Be5Zr (P6/mmm) was studied in PBEsol+SOC, where its formation energy per atom equals -0.25 eV per atom.
Within r2SCAN meta-GGA, monoclinic NaLiZnSeS (Cm) is found to have an average electron effective mass of 0.20 m_e.
Within r2SCAN meta-GGA, MgBr2 (I-42d) is found to have a lowest zone-centre optic mode frequency (negative when imaginary) of 43.54 cm⁻¹, a one-third of the trace of the high-frequency dielectric tensor of 2.677, a long-wavelength refractive index n_∞ averaged over polarisation directions of 1.636 and an extraordinary minus ordinary refractive index of 0.013.
tetragonal Zr₂MoCu intermetallic (P4/mmm) was studied in r2SCAN+SOC, where its formation energy per atom equals -0.10 eV per atom.
Within PBEsol on HSE06 bands + SOC, cadmoselite (CdSe) (under 1 GPa pressure) is found to have a direction-averaged μ_e at 300 K of 724.8 cm²/(V s), a basal-plane electron mobility at 300 K of 721.5 cm²/(V s), a c-axis electron mobility at 300 K of 731.3 cm²/(V s), an orientation-averaged mobility of holes at 300 K of 41.31 cm²/(V s), a hole mobility in the ab plane at 300 K of 44.57 cm²/(V s) and a mobility of holes in the c direction at 300 K of 34.79 cm²/(V s). In the lab, CdSe (P63mc) at ambient pressure shows an electron mobility of 650 cm²/(V s) (298 K) and a hole mobility of 50 cm²/(V s) (300 K). In the lab, CdSe (hexagonal (α), P63mc) at ambient pressure shows an electron mobility of 650 cm²/(V s).
Within r2SCAN meta-GGA, RbTlPdF3Br (Pm) (-2% biaxial strain in the (001) plane) (remark: without LO-TO splitting) is found to have a top zone-centre optical mode of 503 cm⁻¹.
Within PET-OMAD-S (machine-learned potential), InGa3Sb2As2 (R3m) is found to have a formation energy per atom of -0.17 eV per atom.
Within M11-L, orthorhombic gallium aluminum arsenide GaAl₂As₃ (Immm) is found to have an average DOS within approximately ±0.2 eV of the Fermi level of 0.503 states/eV per atom.
monoclinic Ca₂La₄CoNi₃ intermetallic (Cm) was studied in r2SCAN meta-GGA, where its atomic volume equals 26.5 Å3/atom.
Within r2SCAN meta-GGA, tetragonal cesium palladium bromide Cs₂PdBr₄ (I4/mmm) (cell parameters taken from Rb₂PdBr₄) is found to have a low-frequency dielectric constant of 4.4.
Within r2SCAN+D3(BJ), cubic RaSrMgMoO₆ (F4̄3m) (cell parameters taken from BaSrMgMoO₆) is found to have a calculated band gap E_g of 2.53 eV.
orthorhombic barium magnesium sulfide BaMgS₂ (Cmcm) was studied in evGW0@r2SCAN, where its calculated minimum direct band gap equals 4.058 eV.
cubic ordered NiAl₁.₅In₀.₅ (Pn3̄m) was studied in HSE06 hybrid DFT (remark: doubtful), where its average DOS within approximately ±0.4 eV of the Fermi level equals 0.313 states/eV per atom.
trigonal zirconium tungsten indium carbide Zr₃WIn₂C₂ (P3m1) was studied in HSE06 hybrid DFT, where its average DOS within approximately ±0.2 eV of the Fermi level equals 0.259 states/eV per atom.
Within PBEsol+D3(BJ)+SOC, Ba3PCl3 (Pm-3m) is found to have an average electron effective mass of 0.39 m_e.
Within MS2, hexagonal titanium vanadium aluminum nitride TiVAlN (P6̄m2) is found to have an atomic volume of 12.3 Å3/atom.